Computed values

We ran DFT (r2SCAN) on the (210) surface of GdCu4In [F-43m] and found that its surface energy is 1.57 J/m². We ran DFT (LDA) on the (11-22) surface of WAlSi [P3212] and found that its surface energy is 2.58 J/m².